First-principles data

RuSi (space group Pm-3m), randomly placed Si vacancies, 2.8 per 100 lattice sites, or 6% of the Si sites; PBEsol; density of states at the Fermi level: 0.21 states/(eV atom)
the gas-phase dissociation GeF4(py) → GeF4 + pyridine, py: pyridine; r²SCAN-D4//ωB97X-D3(BJ) (remark: not checked against measurements); bond dissociation energy at 0 K: 0.88 eV
fully strained (unrelaxed in-plane) epitaxial Nb layer on Os(0001); rev-vdW-DF2 (remark: the same calculation in r2SCAN+rVV10 missed its lab check on wetting); energy per atom to add monolayer 1 from the unstrained bulk metal (negative if it wets): -0.11 eV; energy per atom to add monolayer 2 from the unstrained bulk metal: 0.22 eV; energy per atom to add monolayer 3 from the unstrained bulk metal: 0.32 eV; change in surface energy from the first monolayer, against the bulk metal: -0.26 J/m²; energy per atom to bury the first monolayer under the substrate's top layer: 0.16 eV
reaction Rh(Me-amd)* + O* → Rh* + CH3NC(CH3)(O)NCH3* on Rh(111), Me-amd: N,N'-dimethylacetamidinate; optB88-vdW//rev-vdW-DF2 (remark: the same calculation in rev-vdW-DF2 missed its lab check; the saddle is only one stage's, and another may be higher; the barrier may be too low, as DFT didn't follow the whole path; DFT didn't follow the whole path; the top lies below the separated reactants or products); activation barrier from the separately adsorbed reactants: 0.84 eV